{"formula": "cadmium-doped Si₃Ge (P-4m2) containing 7.5×10²⁰ cm⁻³ of substitutional Cd_Si (2.08% of that sublattice)", "case": "ordered alloy, periodic neutral dopants, site beside 2 Si and 2 Ge, undoped r2SCAN lattice, site symmetry mm2, no SOC", "xc": "TASK on r²SCAN geometries", "remark": "not checked against measurements; another form is close in energy, and other methods may prefer it; its carriers are neither clearly free nor bound; the valence band edge is ill-defined", "theoretical VBM-referenced mean energy of the in-gap impurity band (IB) [eV]": 0.14, "theoretical offset from the valence band maximum to the bottom of the in-gap dopant band [eV]": -0.08, "theoretical E_top − E_VBM for the impurity band in the gap [eV]": 0.38, "in-gap impurity band filling [%]": 22, "weight of the in-gap impurity states on the Cd site [%]": 13, "contribution of the atoms neighboring Cd to the in-gap impurity band [%]": 29}
{"formula": "2H-phase MoTe₂ (P63/mmc) with 2.08% C-for-Te substitution (dopant concentration 5.4×10²⁰ cm⁻³)", "case": "layered bulk, periodic dopants (q = 0), undoped r2SCAN+rVV10 cell, w/o SOC", "xc": "LAK on r²SCAN+rVV10 geometries", "remark": "not checked against measurements", "theoretical VBM-referenced mean energy of the in-gap impurity band (IB) [eV]": 0.83, "theoretical offset from the valence band maximum to the bottom of the in-gap dopant band [eV]": 0.79, "theoretical E_top − E_VBM for the impurity band in the gap [eV]": 0.90, "in-gap impurity band filling [%]": 0.0, "weight of the in-gap impurity states on the C site [%]": 9, "contribution of the atoms neighboring C to the in-gap impurity band [%]": 11}
{"formula": "bulk SiGe (F-43m) in which 1.56% of the germanium sites are occupied by selenium (impurity density 3.7×10²⁰ cm⁻³)", "case": "ordered alloy, neutral dopants in a periodic supercell, undoped r2SCAN lattice parameters, without SOC", "xc": "r²SCAN", "remark": "not checked against measurements; its carriers are neither clearly free nor bound", "theoretical VBM-referenced mean energy of the in-gap impurity band (IB) [eV]": 0.67, "theoretical offset from the valence band maximum to the bottom of the in-gap dopant band [eV]": 0.32, "theoretical E_top − E_VBM for the impurity band in the gap [eV]": 0.79, "in-gap impurity band filling [%]": 95, "weight of the in-gap impurity states on the Se site [%]": 13, "contribution of the atoms neighboring Se to the in-gap impurity band [%]": 34}
{"formula": "BP (F-43m) at 3.12% Cd occupancy of the B site (1.3×10²¹ Cd atoms per cm³)", "case": "periodically repeated neutral dopants, lattice constants fixed at the undoped r2SCAN values, no SOC", "xc": "TASK on r²SCAN geometries", "remark": "not checked against measurements; its carriers are neither clearly free nor bound; the valence band edge is ill-defined", "theoretical VBM-referenced mean energy of the in-gap impurity band (IB) [eV]": 0.15, "theoretical offset from the valence band maximum to the bottom of the in-gap dopant band [eV]": -0.07, "theoretical E_top − E_VBM for the impurity band in the gap [eV]": 0.48, "in-gap impurity band filling [%]": 61, "weight of the in-gap impurity states on the Cd site [%]": 12, "contribution of the atoms neighboring Cd to the in-gap impurity band [%]": 27}